formula; space group; system; method; remark; ⁷⁵As isotropic hyperfine coupling constant a_iso [MHz]; ⁷⁵As dipolar hyperfine coupling A_dip (A∥ = A_iso + 2A_dip) [MHz]
zinc-blende GaAs; F-43m; O on As's site next to S on As's site, charge +1, spin 1/2, about Cs symmetry, nucleus: As with 4 Ga at 2.43 to 2.46 Å, 6.19 Å from the atom with the most spin; r²SCAN on HSE06 geometries; "this charge is never the stable one; the isotropic part lacks core polarization; in a test radical the isotropic part was over 25% off the all-electron value"; 17.4; 4.82